compound  space group  system  functional  remark  result
CoAuAl3  P3m1  -2% uniaxial strain along [0001]  EAM (force field)  -  strain-induced change in total energy 1.985 meV atom⁻¹; axial stress under uniaxial loading (tensile positive) -1.912 GPa
InGaN2  P3m1  +4.5% biaxial strain in the (0001) plane  MACE-MPA-0 (machine-learned potential)  -  strain-induced change in total energy 38.51 meV atom⁻¹; ⟨σ∥⟩ (tension positive) 9.260 GPa
SnGeSi2O8  #5  under biaxial strain of +3% in the (001) plane, other dimensions fixed  LDA  doubtful: it includes the strain energy of another functional's geometry  strain-induced change in total energy 16.62 meV atom⁻¹
Sn4SSeTe2  #10  under biaxial strain of +1.5% in the (001) plane  PET-OMAD-S (machine-learned potential)  -  strain-induced change in total energy 2.326 meV atom⁻¹; ⟨σ∥⟩ (tension positive) 0.849 GPa
Fe2Co3Ni3  #69  uniaxially strained by -1.5% along [010]  PET-OMat-S (machine-learned potential)  -  strain-induced change in total energy 0.845 meV atom⁻¹; axial stress under uniaxial loading (tensile positive) -1.611 GPa
ordered Ta1.5Nb0.5O5  #6  uniaxially strained by +0.5% along [010]  MACE-MPA-0 (machine-learned potential)  doubtful  strain-induced change in total energy 0.681 meV atom⁻¹; axial stress under uniaxial loading (tensile positive) 3.037 GPa
CsKTeCl6  F-43m  +3% biaxial strain in the (111) plane  PET-MAD-S 1.6 (machine-learned potential)  -  strain-induced change in total energy 3.830 meV atom⁻¹; ⟨σ∥⟩ (tension positive) 0.604 GPa
SnSiGe2  P63mc  +1.6% biaxial strain in the (0001) plane  GFN1-xTB (tight binding)  -  strain-induced change in total energy 4.522 meV atom⁻¹; ⟨σ∥⟩ (tension positive) 1.731 GPa
Hf3VAlSi3  #6  uniaxially strained by +2.4% along [010]  PET-OMat-S (machine-learned potential)  -  strain-induced change in total energy 5.167 meV atom⁻¹; axial stress under uniaxial loading (tensile positive) 4.076 GPa
inverse perovskite Ba3PbO  -  under biaxial strain of -1.6% in the (001) plane  GGA-PBEsol  -  strain-induced change in total energy 4.739 meV atom⁻¹; ⟨σ∥⟩ (tension positive) -1.499 GPa
cubic CsSnBr3  -  under biaxial strain of -1% in the (110) plane  LDA  -  strain-induced change in total energy 0.948 meV atom⁻¹; ⟨σ∥⟩ (tension positive) -0.413 GPa
HfSnSe2Te2  -  2D sheet, both in-plane lattice constants changed by +2.4%  PET-OMAD-S (machine-learned potential)  -  strain-induced change in total energy 9.124 meV atom⁻¹; avg. in-plane σ2D (tension > 0) 1.319 N/m
RuNiAl2  #123  uniaxially strained by +3.6% along [001]  LAK  doubtful: it includes the strain energy of another functional's geometry  strain-induced change in total energy 2.636 meV atom⁻¹
Pb4SSe2Te  #12  uniaxially strained by -1% along [010]  GGA-PBE  -  strain-induced change in total energy 0.522 meV atom⁻¹; axial stress under uniaxial loading (tensile positive) -0.547 GPa
Cu2GaAlO4  #164  under biaxial strain of +1.2% in the (10-10) plane  GGA-PBEsol  -  strain-induced change in total energy 4.015 meV atom⁻¹; ⟨σ∥⟩ (tension positive) 5.029 GPa
SnSi4  R3m  +2.4% biaxial strain in the (0001) plane  SevenNet-0 (machine-learned potential)  -  strain-induced change in total energy 9.881 meV atom⁻¹; ⟨σ∥⟩ (tension positive) 2.856 GPa
Ti2Sn3O10  #65  strained +3% in shear between [001] and [010]  CHGNet 0.3.0 (machine-learned potential)  -  strain-induced change in total energy 1.879 meV atom⁻¹; shearing stress (τ) 1.724 GPa
TiSiO4  #65  uniaxially strained by -2.25% along [100]  GGA-PBE  -  strain-induced change in total energy 6.467 meV atom⁻¹; axial stress under uniaxial loading (tensile positive) -9.610 GPa
B2 MgLa  -  under biaxial strain of -1% in the (001) plane  PET-OMAD-S (machine-learned potential)  -  strain-induced change in total energy -0.011 meV atom⁻¹; ⟨σ∥⟩ (tension positive) 0.017 GPa
ordered Sb2S1.5Te1.5  #12  under biaxial strain of +2% in the (001) plane  r²SCAN+D3(BJ)  -  strain-induced change in total energy 4.103 meV atom⁻¹; ⟨σ∥⟩ (tension positive) 1.082 GPa
trigonal Te  -  under biaxial strain of +1.6% in the (0001) plane, other dimensions fixed  PET-MAD-S 1.6+D3(BJ) (machine-learned potential)  -  strain-induced change in total energy 2.241 meV atom⁻¹; ⟨σ∥⟩ (tension positive) 0.609 GPa
CuAl2  I4/mmm  +2.4% biaxial strain in the (001) plane  EAM (force field)  -  strain-induced change in total energy 8.320 meV atom⁻¹; ⟨σ∥⟩ (tension positive) 4.124 GPa
In3GaSe3S  #156  under biaxial strain of +2.25% in the (0001) plane, other dimensions fixed  PBE+D3(BJ)  -  strain-induced change in total energy 7.428 meV atom⁻¹; ⟨σ∥⟩ (tension positive) 1.885 GPa
W3Se5S  -  sheet, +2% biaxial strain in its plane  PET-OMat-S (machine-learned potential)  -  strain-induced change in total energy 10.81 meV atom⁻¹; avg. in-plane σ2D (tension > 0) 2.657 N/m